Computed values

MnP-type NiSi (space group Pnma), (001) surface, 5.5 Å film by DFT-PBE (remark: doubtful: it includes the strain energy of another functional's geometry) -> specific surface energy 1.89 J/m^2
GaAl4Sb5 (space group R3m), (11-20) surface, 8.7 Å film by DFT-PBEsol -> specific surface energy 0.60 J/m^2
Li2MnCoAs2 (space group P-4m2, No. 115), (001) facet, thickness t = 12.4 Å by PET-OMat-S (machine-learned potential) -> specific surface energy 0.29 J/m^2
B1 cadmium selenide, (110) facet, thickness t = 8.0 Å by DFT-PBE (remark: doubtful: it includes the strain energy of another functional's geometry) -> specific surface energy 0.37 J/m^2
MgZn3O4 (space group Cm, No. 8), (010) facet, thickness t = 4.9 Å by DFT-r2SCAN (remark: doubtful: it includes the strain energy of another functional's geometry) -> specific surface energy 1.31 J/m^2
InScO3 (space group C2/m, No. 12), (100) facet, thickness t = 5.7 Å by MACE-MPA-0 (machine-learned potential) -> specific surface energy 0.84 J/m^2
C54 TiSi2 (space group Fddd), (001) surface, 6.4 Å film by PW91 (remark: doubtful: it includes the strain energy of another functional's geometry) -> specific surface energy 1.82 J/m^2
Ni3In2Sb2 (space group Cm), (010) surface, 10.2 Å film by DFT-PBE -> specific surface energy 0.92 J/m^2
TiCoBi (space group F-43m, No. 216), (110) facet, thickness t = 6.3 Å by DFT-r2SCAN -> specific surface energy 1.59 J/m^2
Be2Cd2HgTe5 (space group R3m), (11-20) surface, 6.4 Å film by PBE+D3(BJ) (remark: doubtful: it includes the strain energy of another functional's geometry) -> specific surface energy 0.41 J/m^2
tetragonal STO, (100) facet, thickness t = 8.3 Å by MACE-MPA-0+D3(BJ) (machine-learned potential) -> specific surface energy 1.37 J/m^2
IrPd2NiGe2 (space group P-4m2), (001) surface, 19.1 Å film by DFT-PBE (remark: doubtful: it includes the strain energy of another functional's geometry) -> specific surface energy 1.16 J/m^2
SnGeO4 (space group P-421m, No. 113), (100) facet, thickness t = 9.2 Å by RPBE (remark: doubtful: it includes the strain energy of another functional's geometry) -> specific surface energy 0.61 J/m^2
hexagonal PtSn, (10-10) facet, thickness t = 3.6 Å by PET-OMat-S (machine-learned potential) -> specific surface energy 0.83 J/m^2
FeAsS (space group P21/c), (001) surface, 10.5 Å film by PW91 (remark: doubtful: it includes the strain energy of another functional's geometry) -> specific surface energy 1.17 J/m^2
B-tantala (space group C2/c, No. 15), (001) facet, thickness t = 10.7 Å by PET-OMAD-S (machine-learned potential) -> specific surface energy 1.68 J/m^2
ZrTiGeSi3 (space group C2, No. 5), (100) facet, thickness t = 4.3 Å by DFT-PBE (remark: doubtful: it includes the strain energy of another functional's geometry) -> specific surface energy 1.39 J/m^2
InCu3O2 (space group R-3m, No. 166), (0001) facet, thickness t = 9.7 Å by DFT (LDA) (remark: doubtful: it includes the strain energy of another functional's geometry) -> specific surface energy 0.37 J/m^2
AuCd (space group R-3m, No. 166), (11-20) facet, thickness t = 7.5 Å by PET-OMat-S (machine-learned potential) -> specific surface energy 0.56 J/m^2
PtSn4 (space group Ccce, No. 68), (001) facet, thickness t = 9.6 Å by PET-OMat-S (machine-learned potential) -> specific surface energy 0.55 J/m^2
ReFe3 (space group P63/mmc, No. 194), (0001) facet, thickness t = 6.0 Å by SevenNet-l3i5 (machine-learned potential) -> specific surface energy 2.71 J/m^2
Ta2Se (space group P4/nmm), (100) surface, 8.4 Å film by MACE-MPA-0 (machine-learned potential) -> specific surface energy 1.46 J/m^2
wurtzite zinc telluride (space group P63mc, No. 186), (11-20) facet, thickness t = 4.3 Å by PET-OMAD-S+D3(BJ) (machine-learned potential) -> specific surface energy 0.50 J/m^2; vs lab value: ZnTe (F-43m): surface energy 0.56 J/m² ((110) face, fracture energy, fracture experiments)
iron monoboride (space group Cmcm, No. 63), (001) facet, thickness t = 5.9 Å by DFT-r2SCAN (remark: doubtful: it includes the strain energy of another functional's geometry) -> specific surface energy 3.04 J/m^2